Calculated properties

PBE gives ScGaAl$_{2}$N$_{4}$ (space group Pm) (ε$_{biax}$ = -1.6% in the (001) plane) a computed smallest direct gap of 3.311 eV.
PBE+D3(BJ) predicts that WS$_{2}$ (space group P6$_{3}$/mmc) (ε$_{biax}$ = -1% in the (0001) plane) has an energy relative to the unstrained cell of 3.525 meV/atom and a mean in-plane stress, positive in tension of -3.151 GPa.
PET-OMat-S (machine-learned potential) gives In$_{7}$AlP$_{8}$ (space group P$\bar{4}$2m) an elastic constant C44 of 43.57 GPa, a Poisson's ratio (Hill average) of 0.272, a Vickers hardness (empirical estimate) of 4.968 GPa, a longitudinal speed of sound in a polycrystal of 4.907 km/s, a transverse speed of sound in a polycrystal of 2.745 km/s and an elastic Debye temperature of 308.5 K.
PBE predicts that SrLa3Co4P4 (space group P4mm) has a largest spin moment on one atom of 0.730 μB.
HSE06@PBE predicts that a sheet of In$_{3}$GaTe$_{4}$ (biaxially strained in plane by +3%) has a computed band gap of 1.32 eV.
PET-MAD-S 1.6 (machine-learned potential) gives LaAlO$_{3}$ (space group I4/mcm) (+1.5% [001] uniaxial strain) a lowest optical phonon at the zone centre (negative if imaginary) of 28.16 cm⁻¹.
r2SCAN gives Sn3Se4Te2 (space group P-3m1) (remark: doubtful: the k-mesh, or the interpolation on it, may be too coarse) a density of states within about 0.2 eV of the Fermi level of 0.211 states/eV per atom.
HSE06@PBE predicts that BeHgZn2Te4 (space group C2) (+2.4% biaxial strain in the (001) plane) has a computed band gap of 1.52 eV.